We ran vdW-DF-cx on Ag7Cu (P4/mmm) (-1% biaxial strain in the (110) plane) and found that its density of states within about 0.2 eV of the Fermi level is 0.276 states/eV per atom.

We ran PET-OMat-S (machine-learned potential) on MnPt6In (P4/mmm) and found that its bulk modulus is 186 GPa.

We ran DFT-LDA on Ga7AlTeSe7 (P3m1, trigonal) (+0.5% strain applied along the [1-100] axis) and found that its calculated band gap is 0.51 eV.

When HfZr2TiO8 (C222, orthorhombic) is calculated with DFT (PBEsol), the longest distance from O to its first shell of neighbours is 2.166 Å.

We ran PBEsol+DMFT on Zr3Rh2PdAl3 (P-62m, hexagonal) and found that its largest lasting moment of a d shell in the paramagnet is 0.041 μB, its largest instantaneous moment of a d shell is 1.220 μB and its mass enhancement of the quasiparticles is 1.022.

When C10H8Cl2F2N2Pt (P-1, triclinic) (at 1.5 gigapascals) is calculated with r2SCAN+D3(BJ) (remark: without LO-TO splitting), the highest zone-center phonon frequency is 3249 cm-1.

We ran DFT (PBEsol) on Mg3La3Pt2Zn (P-62m) and found that its formation energy is -0.66 eV/atom.

When SnHfS3Te (P3m1, trigonal) is calculated with hybrid DFT (HSE06), the calculated band gap is 0.00 eV.

When Ir2NiAg3 (C2/m, monoclinic) is calculated with WC, the density of states within about 0.2 eV of the Fermi level is 1.250 states/eV per atom.

When Pd7Sn3 (C2/m, monoclinic) is calculated with hybrid DFT (HSE06), the volume is 16.5 Å³/atom.

When TiCl2 (Fmm2) (+1% biaxial strain in the (010) plane, other dimensions held) is calculated with r2SCAN+D3(BJ), the hole mass (harmonic mean over directions) is 1.305 m_e, the energy relative to the unstrained cell is 2.139 meV/atom and the mean in-plane stress, positive in tension is 1.746 GPa.

We ran DFT (r2SCAN) on Pb3ZrTiRuO9 (Amm2, orthorhombic) (+1.2% biaxial strain parallel to (100)) and found that its lattice constant a is 3.989 Å, its lattice constant b is 5.756 Å, its lattice constant c is 17.48 Å, its density is 8.324 g/cm³, its mean distance to the nearest neighbour is 2.053 Å and its shortest distance from Zr to its first shell of neighbours is 2.028 Å.

When Cu2ZnSnS4 (C2, monoclinic) is calculated with DFT (r2SCAN), the energy relative to the I-42m order is -2.781 meV/atom.

We ran r2SCANh on Al2InGaSe2S2 (Cm, monoclinic) (Cm ordered phase, 67% dissimilar pairs) (remark: doubtful: it includes the strain energy of another functional's geometry) and found that its energy relative to the Cm order with 0% unlike pairs is -8.521 meV/atom.

We ran PET-OMat-S (machine-learned potential) on V7Ru (I4/mmm, tetragonal) and found that its volume is 13.4 Å³/atom.

When C8H4N2 (P21/c, monoclinic) is calculated with HSE06+BSE, the binding energy of the lowest direct exciton is 1.460 eV, the energy of the lowest bright exciton is 2.888 eV and the refractive index at 589 nm with excitons is 1.935.

When RbV2S2O (P4/mmm, tetragonal) is calculated with PBEsol+DMFT, the largest lasting moment of a d shell in the paramagnet is 2.135 μB and the largest instantaneous moment of a d shell is 2.490 μB.

We ran r2SCAN+D3(BJ) on Xe (Im-3m) and found that its volume is 62.9 Å³/atom.

We ran PET-OMat-S (machine-learned potential) on CdIrSn2 (Cmcm, orthorhombic) and found that its lowest optical phonon at the zone centre (negative if imaginary) is 62.02 cm⁻¹.

When MgY2Ni4Si3 (P-4m2, tetragonal) (ε_biax = +1.5% in the (110) plane, all other strains zero) is calculated with hybrid DFT (HSE06), the calculated band gap is 0.00 eV.

We ran OFR2 on Hf2Ir2Co2InGa (P-4m2, tetragonal) (-1% biaxial strain parallel to (001)) and found that its calculated band gap is 0.00 eV.

We ran DFT (PBEsol) on HfZrSiO6 (P3m1, trigonal) (at the lattice parameters of HfZrTiO6) and found that its hole mass (harmonic mean over directions) is 1.240 m_e.

We ran DFT (r2SCAN) on MnCo2Pt4Ni (P2/m) and found that its calculated band gap is 0.00 eV.

We ran DFT (r2SCAN) on C4H8N10O8 (P-1, triclinic) (+1.5% biaxial strain parallel to (001)) (remark: doubtful) and found that its hole mass (harmonic mean over directions) is 6.375 m_e.